Simulation summary

* isolated slab with 8 metal-atom layers built from bulk non-polar Pbcn Hf0.5Zr0.5O2 in the (010) orientation, indexed on a 4.9 × 5.7 × 5.2 Å cell, Hf and Zr in alternate planes, bare: HSE06 on r2SCAN+rVV10 geometries (remark: this method missed its lab check; the k-mesh can miss a band edge) bulk-based ionization potential (IP) of the surface with higher E_vac 8.82 eV, bulk-referenced ionization potential on the side with the lower vacuum level 8.36 eV
* unsupported 5-cation-layer ZrO2 (-111) slab cleaved from the monoclinic P21/c phase, with 1 HF taken up on each face per 44 Å² cell: one-shot HSE06 on r2SCAN+rVV10 orbitals and geometries (remark: not checked against measurements; sensitive to the arrangement of H; the k-mesh can miss a band edge) E_vac − E_VBM averaged over both surfaces 7.56 eV, electron affinity averaged over both surfaces 2.09 eV, calculated VBM–CBM gap (counting any surface states) 5.47 eV
* unsupported 8-cation-layer HfO2 (100) slab cleaved from the tetragonal P42/nmc phase, indexed on a 3.6 × 3.6 × 5.2 Å cell, with 1 × (O added as a peroxide) on each face per 37 Å² cell: r2SCAN+rVV10 (remark: not checked against measurements; it may have no barrier to the lower form; only metastable; the k-mesh can miss a band edge) E_vac − E_VBM averaged over both surfaces 6.41 eV, electron affinity averaged over both surfaces 2.35 eV, calculated VBM–CBM gap (counting any surface states) 4.06 eV